DFT results

## strontium diiodide (Pnma, no. 62)
r²SCAN+rVV10 results
formation enthalpy: -1.92 eV/atom
observed: SrI2 (Pbca): formation enthalpy = -561.49 kJ/mol, or -1.9398 eV/atom (single crystal, 298.15 K, solution calorimetry)

## BeMnCrO4 (Pnma)
DFT (r2SCAN) results
formation enthalpy: -2.42 eV/atom